Calculated properties

rev-vdW-DF2//r2SCAN+rVV10 predicts that the reaction Al* + 3 F* + CH3CN(g) → Al vacancy + AlF3(CH3CN)(g) at a top Al atom (originally bonded to 3 O and 3 F) on fluorinated α-Al2O3(0001) with 15.3 F/nm² (lateral cell area of 1.37 nm²) (remark: not checked against measurements) has a total reaction energy per atom removed of 2.66 eV.